At the hybrid DFT (HSE06) level, a (0001) slab of Sc4RhNi2 intermetallic [R-3m, No. 166] (7.2 Å thin film) shows a calculated VBM–CBM gap of 0.0 eV.
According to DFT (PBEsol), neutral copper on the aluminum site in PtNi2CuAl4 intermetallic [Pmmm, No. 47] (cell size N_atoms = 32) has a DOS near E_F (about ±0.4 eV) of 0.358 states/eV per atom.